vdW-DF-C09 run on HfIr5Al4 (No. 123) finished: electronic density of states near the Fermi level (within about 0.2 eV) = 0.223 states/eV per atom
PBEsol run on Cr4Cd2CAs (No. 164) (remark: not the ground state; doubtful) finished: electronic density of states near the Fermi level (within about 0.2 eV) = 0.990 states/eV per atom, VRH shear modulus G = 88.28 GPa, Young's modulus E in the Hill approximation = 224.5 GPa, second-order elastic constant C11 = 287.2 GPa, second-order elastic constant C12 = 93.04 GPa, second-order elastic constant C13 = 106.0 GPa